| compound | space group | case | method | result |
|---|---|---|---|---|
| Fr2RbSb | #194 | - | DFT-HSE06 | unit-cell edge length a 6.487 Å; unit-cell edge length c 12.27 Å; mass per unit volume 4.854 g/cm³; average distance from each atom to its closest neighbor 3.912 Å; shortest nearest-neighbor distance 3.745 Å |
| SrCa8Sb6 | R-3 | - | DFT-PBEsol | unit-cell edge length a 8.975 Å; unit-cell edge length c 21.22 Å |
| ScZr2P | #63 | Se substitutional on P, site fraction 1/6 | DFT-r2SCAN | unit-cell edge length a 3.562 Å; lattice constant b 10.60 Å; unit-cell edge length c 8.580 Å; avg. dopant–NN distance (9 neighbors) 2.849 Å; change in average atomic volume 0.741 % |
| Ca2Ga2O5 | Ima2 | Co substituting for Ga (4-fold site), 12.5% Co | DFT-HSE06 | unit-cell edge length a 14.61 Å; lattice constant b 5.562 Å; unit-cell edge length c 5.363 Å; avg. dopant–NN distance (4 neighbors) 1.865 Å; change in average atomic volume 0.035 % |
| Ti2RuB2 | #127 | - | DFT-r2SCAN | unit-cell edge length a 5.845 Å; unit-cell edge length c 3.185 Å; mass per unit volume 6.666 g/cm³; average distance from each atom to its closest neighbor 2.136 Å; shortest nearest-neighbor distance 1.806 Å |
| HfAuIn | P-6m2 | - | DFT-r2SCAN | unit-cell edge length a 4.683 Å; unit-cell edge length c 3.149 Å |
| YCo4Sn6 | I-42m | - | DFT-PBEsol | unit-cell edge length a 6.604 Å; unit-cell edge length c 9.294 Å; mass per unit volume 8.495 g/cm³; average distance from each atom to its closest neighbor 2.551 Å; shortest nearest-neighbor distance 2.482 Å |
| In2Te3 | #109 | - | DFT-r2SCAN | unit-cell edge length a 8.171 Å; unit-cell edge length c 12.70 Å |
| Co2Pt3Cu | #123 | - | DFT-r2SCAN | unit-cell edge length a 2.704 Å; unit-cell edge length c 10.98 Å; mass per unit volume 15.86 g/cm³; average distance from each atom to its closest neighbor 2.632 Å; shortest nearest-neighbor distance 2.618 Å |
| A15 Nb3Ge | - | Na substitutional on Nb, site fraction 1/24 | DFT-r2SCAN | unit-cell edge length a 5.157 Å; avg. dopant–NN distance (14 neighbors) 3.058 Å; change in average atomic volume 0.568 % |
| CsHg2GaTe4 | #23 | - | DFT-HSE06 | unit-cell edge length a 7.190 Å; lattice constant b 9.190 Å; unit-cell edge length c 9.960 Å; mass per unit volume 5.622 g/cm³; average distance from each atom to its closest neighbor 2.814 Å; shortest nearest-neighbor distance 2.642 Å |
| rock-salt ScSe | Fm-3m | Cl substituting for Se, 1 in 16 | DFT-r2SCAN | unit-cell edge length a 5.464 Å; avg. dopant–NN distance (6 neighbors) 2.905 Å; change in average atomic volume 0.153 % |
| In5Al2Sb7 | #8 | Cd substitutional on In (site 1 of 5), site fraction 1/15 | DFT-r2SCAN | unit-cell edge length a 7.885 Å; lattice constant b 4.553 Å; unit-cell edge length c 26.16 Å; avg. dopant–NN distance (4 neighbors) 2.787 Å; change in average atomic volume -0.209 % |
| 4H(a)-TaSe2 | - | P substitutional on Se (site 1 of 4), site fraction 1/24 | r2SCAN+D3(BJ) | unit-cell edge length a 3.447 Å; unit-cell edge length c 25.56 Å; avg. dopant–NN distance (3 neighbors) 2.441 Å; change in average atomic volume -0.321 % |
| Pd6Sn2Te | #189 | - | DFT-r2SCAN | unit-cell edge length a 7.454 Å; unit-cell edge length c 3.244 Å |
| Ba2LaFe3O9 | #164 | - | DFT-r2SCAN | unit-cell edge length a 5.559 Å; unit-cell edge length c 6.782 Å |
| HfTe5 | #63 | Mo substitutional on Hf, site fraction 1/6 | rVV10 | unit-cell edge length a 4.010 Å; lattice constant b 14.67 Å; unit-cell edge length c 13.92 Å; avg. dopant–NN distance (8 neighbors) 2.900 Å; change in average atomic volume -1.083 % |
| ZrSi2 | #15 | Pb substitutional on Si (next to 4 Si and 4 Zr), site fraction 1/20 | DFT-r2SCAN | unit-cell edge length a 3.724 Å; lattice constant b 14.97 Å; unit-cell edge length c 3.691 Å; avg. dopant–NN distance (8 neighbors) 2.849 Å; change in average atomic volume 2.363 % |
| Li2ZnSi | #216 | Pb substitutional on Li (next to 4 Li and 4 Si), site fraction 1/16 | DFT-r2SCAN | unit-cell edge length a 6.141 Å; avg. dopant–NN distance (8 neighbors) 2.800 Å; change in average atomic volume 7.230 % |
| Sc3Ga2Al3N8 | P3m1 | Fe substituting for Ga (site 2 of 2), 1 in 6 | DFT-r2SCAN | unit-cell edge length a 3.272 Å; unit-cell edge length c 20.92 Å; avg. dopant–NN distance (4 neighbors) 1.994 Å; change in average atomic volume 0.149 % |
| LaPt4Pd | #187 | - | DFT-r2SCAN | unit-cell edge length a 5.402 Å; unit-cell edge length c 4.409 Å |
| Sr2OBr2 | #72 | F substitutional on O, site fraction 1/6 | DFT-r2SCAN | unit-cell edge length a 7.051 Å; lattice constant b 12.31 Å; unit-cell edge length c 6.320 Å; avg. dopant–NN distance (4 neighbors) 2.504 Å; change in average atomic volume -0.316 % |
| Ti3Ni4Ge2Si2 | Immm | - | DFT-r2SCAN | unit-cell edge length a 3.730 Å; lattice constant b 6.334 Å; unit-cell edge length c 12.29 Å; mass per unit volume 6.631 g/cm³; average distance from each atom to its closest neighbor 2.395 Å; mean Si–neighbor distance (6 nearest neighbors) 2.291 Å |
| Ti2FeIr | Fm-3m | - | DFT-PBEsol | unit-cell edge length a 6.031 Å; mass per unit volume 10.41 g/cm³; average distance from each atom to its closest neighbor 2.611 Å; shortest nearest-neighbor distance 2.611 Å |